DFT results

CaZnGe₂N₄ [I-4] was studied in DFT (r2SCAN), where its volume equals 12 Å³/atom.
Within DFT (r2SCAN), Y₅Si₂As₂ [Cmce] is found to have a volume of 24 Å³/atom.